Computed values

PBE0 run on NaS [Cmce], +1.5% shear strain between [100] and [010] finished: calculated smallest direct gap = 3.817 eV
SevenNet-0 (machine-learned potential) run on ordered Ba0.5Sr2.5Au2Zn2As4 [No. 12], at 0.5 GPa finished: volume = 25 Å³ per atom
DFT (r2SCAN) run on ZrGa12 [Fm-3m] finished: volume = 22 Å³ per atom
DFT (PBEsol) run on RuPt3 [Pm-3m] finished: density of states within about 0.2 eV of the Fermi level = 1.483 states/eV per atom, mean Fermi velocity = 3.398 10⁵ m/s, shear modulus (Hill average) = 121.6 GPa, Young's modulus (Hill average) = 321.7 GPa, elastic constant C11 = 420.9 GPa, elastic constant C12 = 244.6 GPa
DFT (r2SCAN) run on AlNi4Ca4 [No. 12], +1.5% biaxial strain in the (010) plane, other dimensions held finished: mean distance to the nearest neighbour = 2.603 Å, shortest distance from Ni to its first shell of neighbours = 2.326 Å, longest distance from Ni to its first shell of neighbours = 2.644 Å
PET-OMat-S (machine-learned potential) run on MgY2Ag [Fm-3m] finished: bulk modulus = 50 GPa
BEEF-vdW run on Sn4SbAs2 [No. 1] (remark: doubtful: it includes the strain energy of another functional's geometry) finished: formation energy = 0.0 eV per atom
PET-OMat-S (machine-learned potential) run on SnGe3 [P-4m2] finished: formation energy = 0.0 eV per atom
hybrid DFT (HSE06) run on ZrCu3NaSe2S2 [No. 35] finished: calculated band gap = 2.6 eV
DFT (PBEsol) run on PbAlAg2La [No. 141] finished: volume = 23 Å³ per atom
SCAN+rVV10 run on LuCs3F6 [No. 225] finished: mean electron effective mass = 0.46 electron masses
DFT (r2SCAN) run on SnAlAu2Ba [No. 129], at 0.5 GPa finished: calculated band gap = 0.0 eV